First-principles data

Task: estimate the r²SCAN+rVV10 result for C26H26F6N8O6Si in P-1.
Answer: DOS effective mass md* of the conduction band 5.8 m_e, conduction band effective density of states Nc at room temperature 3.5e+20 cm⁻³, CB1–CB2 separation 0.04 eV, effective hole mass 5.5 m_e, density-of-states mass md* for holes 4.8 m_e and hole effective density of states (Nv) at room temperature 2.7e+20 cm⁻³

Task: estimate the r2SCAN result for Eu₃Rh₄Pb₁₃ in Pm3̄n.
Answer: magnetic moment 0.35 μB/atom

Task: estimate the r2SCAN result for Pd4Pt3P2 in P-1.
Answer: Vzz(P) 0.98 ×10²¹ V/m² and P-site field-gradient asymmetry parameter 0.56

Task: estimate the r2SCAN result for ScNbCo4 in F-43m.
Answer: nearest-neighbour Co–Co distance 2.41 Å, Nb–Co nearest-neighbor distance 2.83 Å and Sc–Co nearest-neighbor distance 2.83 Å

Task: estimate the r2SCAN result for Ta₂P₅ in Pnma.
Answer: Im ε_inter at ħω = 0.5 eV 35, Im ε_inter at ħω = 0.75 eV 17, Im ε_inter at ħω = 1 eV 11, Im ε_inter at ħω = 1.25 eV 9.7, Im ε_inter at ħω = 1.5 eV 11 and Im ε_inter at ħω = 2 eV 14

Task: estimate the r2SCAN result for PdU₂S₄ in Fdd2.
Answer: distance to the convex hull 0.0 meV/atom, atomisation energy per atom 5.43 eV per atom, ρ_calc 7.82 g/cm^3 and heat of formation with spin-orbit effects included -1.591 eV per atom

Task: estimate the r²SCAN+rVV10 result for CaSb₂P in P4mm.
Answer: lightness in the CIE L*a*b* color space 69, CIELAB red-green coordinate a* -3, CIELAB b* (+ yellow, − blue) -6 and CIE 1976 a,b chroma 6

Q: What does r²SCAN+rVV10 shifted to the HSE06 gap give for indium monotelluride in R3̄m?
A: The ordinary index no at 589 nm (E ⊥ c) is 3.44 and the refractive index along the c axis at 589 nm is 3.64.